Simulation summary

| crystal | space group | theory | bulk modulus K [GPa] |
|---|---|---|---|
| ZrTeO₄ | P2₁/c, no. 14 | r2SCAN | 50 |
| Ti₃O₅ | C2/m, no. 12 | r2SCAN | 193 |